DFT results

formula; system; method; remark; result
free-standing HfO2 slab (parent phase: polar orthorhombic Pca21, orientation: (011), cation layers: 8); polar axis c, with 1 × (NH2⁻ added on the positive face and H⁺ added on the negative face) per 37 Å² cell; PBEsol on r²SCAN+rVV10 geometries; "not checked against measurements; the bare film is only metastable"; total-energy change per pair of compensating surface charges, relative to the bare film, with NH3 consumed (negative if favored) -2.191 eV
free-standing ZrO2 slab (parent phase: polar orthorhombic Pca21, orientation: (010), cation layers: 6); polar axis c, with 1 HCl taken up on each face per 27 Å² cell; one-shot HSE06 on r²SCAN+rVV10 orbitals and geometries; "not checked against measurements; the bare film is only metastable"; average adsorption energy E_ads per HCl molecule, referenced to the clean slab (negative if favourable) -1.858 eV
free-standing Hf0.5Zr0.5O2 slab (parent phase: tetragonal P42/nmc, orientation: (101), cation layers: 5); indexed on a 3.6 × 3.6 × 5.2 Å cell, Hf and Zr in alternate planes, with 4 H2O taken up on each face per 45 Å² cell; PBEsol on r²SCAN+rVV10 geometries; "the same calculation in r2SCAN+rVV10 missed its lab check; the bare film is only metastable; it may have no barrier to the lower form; only metastable"; average adsorption energy E_ads per H2O molecule, referenced to the clean slab (negative if favourable) -1.095 eV